DFT results

## hexagonal intermetallic MgPtSn (space group P-62m), (10-10) face, 10.7 Å film
HSE results
E_vac − E_F: 4.48 eV

## tetragonal intermetallic YCoAl5 (space group P4/mmm), Cd_Al (12-fold site), 1 in 20
LDA results
remark: doubtful: the k-mesh, or the interpolation on it, may be too coarse
density of states within about 0.4 eV of the Fermi energy: 0.303 states/eV per atom

## tetragonal Ag2CuPS4 (space group I-4), As_P, 1 in 4
vdW-DF2 results
calculated largest energy gap near the Fermi level: 0.382 eV
calculated occupied-unoccupied gap: 0.382 eV

## orthorhombic SnTi3
r2SCAN+rVV10 results
mean atomic volume: 17.6 Å³/atom

## trigonal H2O6P2Zr (space group P-3)
r²SCAN results
calculated direct gap E_g,dir: 5.058 eV

## rhombohedral intermetallic BaNiGa2 (space group R-3m), (11-20) face, 10.4 Å film
r2SCAN+SOC results
remark: doubtful
density of states within about 0.2 eV of the Fermi energy: 0.847 states/eV per atom

## monoclinic C8Si5W3 (space group Pm), Sn_C (site 6 of 8), 1 in 16
HSE results
remark: doubtful: the cell isn't fully relaxed
substitution energy: 3.42 eV

## LaTiGe (space group P4/nmm), (100) surface, 4.1 Å film
HSE results
calculated E_g: 0.00 eV

## orthorhombic Br2ClTl3 (space group Immm), (010) face, 13.0 Å film
r2SCAN+rVV10 results
ionisation energy: 5.59 eV

## tetragonal intermetallic Ba3Mg2 (space group P4/mmm), (101) face, 16.8 Å film
HSE03 results
remark: doubtful: it includes the strain energy of another functional's geometry
E_surf: 0.45 J m-2

## MgCd2Se3 (space group Imm2), neutral Se vacancy (next to 2 Cd and 2 Mg), 30-atom cell
HSE results
calculated largest energy gap near the Fermi level: 2.477 eV
calculated occupied-unoccupied gap: 2.477 eV

## tetragonal tantalum cobalt silicide Ta4CoSi (space group I422), Ta_Si⁰, 24-atom cell
WC results
density of states within about 0.4 eV of the Fermi energy: 0.852 states/eV per atom

## VRh2, (100) film, about 10 Å thick
r²SCAN results
E_vac − E_F: 4.40 eV

## beta-O4SiSr2
SevenNet-l3i5 (machine-learned potential) results
ΔE_f: -3.03 eV per atom
experiment: formation enthalpy = -2329 kJ/mol (monoclinic)

## In5AlN5As (space group P1), neutral In vacancy (site 1 of 5), 24-atom cell, from the pure elements
r²SCAN results
remark: doubtful: a missing or small moment may come from starting with too little spin, or none
formation enthalpy: 1.83 eV

## tetragonal Cu2GeSb2SiZr2 (space group P-4m2), Cu_Zr⁰, 32-atom cell, from the pure elements
SevenNet-l3i5 (machine-learned potential) results
formation enthalpy: 2.38 eV